Within DFT-r2SCAN, BaCuGe (P2_13) is found to have a 5p-projected electron count per Ba site in the occupied bands of 6.0, a barium 5p band centre (filled states only, Fermi level at zero) of -13.85 eV, a 3d-projected electron count per Cu site in the occupied bands of 9.7, a copper 3d band centre (filled states only, Fermi level at zero) of -3.26 eV, a 4s-projected electron count per Ge site in the occupied bands of 1.7 and a germanium 4s band centre (filled states only, Fermi level at zero) of -8.38 eV. AgPt4Y (F-43m) was studied in DFT-r2SCAN, where its 4d-projected electron count per Y site in the occupied bands equals 2.1, its yttrium 4d band centre (filled states only, Fermi level at zero) equals -2.93 eV, its 5d-projected electron count per Pt site in the occupied bands equals 9.0, its platinum 5d band centre (filled states only, Fermi level at zero) equals -3.29 eV, its 4d-projected electron count per Ag site in the occupied bands equals 9.8 and its silver 4d band centre (filled states only, Fermi level at zero) equals -4.27 eV. O10Sn3Sr4 (I4/mmm) was studied in DFT-r2SCAN, where its 5s-projected electron count per Sn site in the occupied bands equals 0.6, its normalized first moment of the occupied Sn 5s projected density of states about the VBM equals -6.70 eV, its 5p-projected electron count per Sn site in the occupied bands equals 0.9, its normalized first moment of the occupied Sn 5p projected density of states about the VBM equals -3.84 eV, its 2p-projected electron count per O site in the occupied bands equals 5.2 and its normalized first moment of the occupied O 2p projected density of states about the VBM equals -1.77 eV. Within DFT-r2SCAN, La2CuAg2 (Amm2) is found to have a 4d-projected electron count per Ag site in the occupied bands of 9.7 and a silver 4d band centre (filled states only, Fermi level at zero) of -5.23 eV.